According to HISS, the vacancy-hydrogen pair (V_O–Hᵢ) in ordered Hf₀.₅Zr₀.₅O₂ (Pc) (at an O site coordinated by 1 Hf and 2 Zr (mean distance 2.11 Å), magnetic moment 0 μB in charge state +1 and 1 μB in charge state 0) (remark: one charge is never the lowest (negative U); the host also self-traps holes; such values missed their lab check) has an emission width at 0 K (hole capture at charge 0) of 0.54 eV.